{"compound": "monoclinic hafnium zirconate (HfZrO4)", "space_group": "Pc, monoclinic", "system": "aluminum replacing hafnium, polar orthorhombic phase, Hf and Zr in alternate (001) planes, charge 0, spin 1/2, about C1 symmetry, nucleus: Hf with 7 O at 2.01 to 2.44 Å, 2.44 Å from the atom with the most spin", "method": "PBEsol on HSE06 geometries", "remark": "a lower, rearranged state exists; the isotropic part lacks core polarization", "isotropic ¹⁷⁷Hf hyperfine coupling a [MHz]": -9.65, "axial ¹⁷⁷Hf hyperfine coupling b (A∥ = a + 2b) [MHz]": -0.23}
{"compound": "orthorhombic hafnium dioxide (HfO2)", "space_group": "Pca21, orthorhombic", "system": "silicon replacing hafnium, charge +1, spin 1/2, about C1 symmetry, nucleus: Hf with 7 O at 2.01 to 2.48 Å, 2.48 Å from the atom with the most spin", "method": "PBEsol on HSE06 geometries", "remark": "the electron may be partly the host's own; the isotropic part lacks core polarization", "isotropic ¹⁷⁷Hf hyperfine coupling a [MHz]": -3.33, "axial ¹⁷⁷Hf hyperfine coupling b (A∥ = a + 2b) [MHz]": 0.26}
{"compound": "HfSiO4", "space_group": "I41/amd", "system": "vacancy of O next to a vacancy of Si, charge -3, spin 1/2, about Cs symmetry, nucleus: Hf with 7 O at 2.12 to 2.27 Å, with the most spin", "method": "r2SCAN on HSE06 geometries", "remark": "hardly checked against measurements for such a metal; the orbital term is left out, and may be large; the isotropic part lacks core polarization", "isotropic ¹⁷⁷Hf hyperfine coupling a [MHz]": 286, "axial ¹⁷⁷Hf hyperfine coupling b (A∥ = a + 2b) [MHz]": 15.8}
{"compound": "c-elemental silicon", "system": "hafnium at an interstitial site, charge +2, spin 1, about C3v symmetry, nucleus: Hf with 10 Si at 2.52 to 2.85 Å, part of the defect and with the most spin", "method": "r2SCAN on HSE06 geometries", "remark": "hardly checked against measurements for such a metal; the ground state is unsure; the orbital term is left out, and may be large; the isotropic part lacks core polarization", "isotropic ¹⁷⁷Hf hyperfine coupling a [MHz]": 9.90, "axial ¹⁷⁷Hf hyperfine coupling b (A∥ = a + 2b) [MHz]": -1.43}